Computed values

HSE06 run on LiN3 (lithium nitride) (C2/m, No. 12) finished: calculated energy band gap = 5.04 eV